Computed values

r²SCAN+rVV10 gives tetragonal (P42/nmc) ZrO2 with La on 6.25% of the cation sites and compensating vacancies on 1.56% of the O sites (clamped to the polar phase's (001) plane at -2% biaxial strain, in its own lowest orientation, one quasi-random Zr30La2O63 cell) a Bader charge of La (average) of 2.14 e, a Bader charge of Zr (average) of 2.69 e and a Bader charge of O (average) of -1.35 e.
r²SCAN+rVV10 gives P42/nmc tetragonal ZrO2 containing 6.25% lanthanum and 6.25% tantalum on the metal sites (stress-free, Zr28La2Ta2O64 SQS supercell, one configuration) a Bader charge of La (average) of 2.16 e, a Bader charge of Zr (average) of 2.70 e, a Bader charge of Ta (average) of 2.99 e and a Bader charge of O (average) of -1.34 e.
r²SCAN+rVV10 predicts that Pca2₁ HfO2 with 6.25% La on cation sites, compensated by vacancies on 1.56% of O sites (stress-free, Hf30La2O63 SQS supercell, one configuration) has a Bader charge of La (average) of 2.14 e, a Bader charge of Hf (average) of 2.73 e and a Bader charge of O (average) of -1.36 e.
r²SCAN+rVV10 predicts that P42/nmc tetragonal ZrO2 containing 3.12% lanthanum and 3.12% tantalum on the metal sites (stress-free, Zr30LaTaO64 SQS supercell, one configuration) has a Bader charge of La (average) of 2.15 e, a Bader charge of Zr (average) of 2.70 e, a Bader charge of Ta (average) of 2.99 e and a Bader charge of O (average) of -1.34 e.